V_O–H complex near the a-La2O3/a-SiO2 interface, 1.6 Å from interface 1 on the amorphous SiO2 side by hybrid DFT (HSE06) (remark: one site in one model; a metastable level; the passivant doesn't stay bonded at the defect; its depth differs with its charge; this method missed its lab check) -> transition level above valence band of amorphous La2O3 (+1/0) 4.45 eV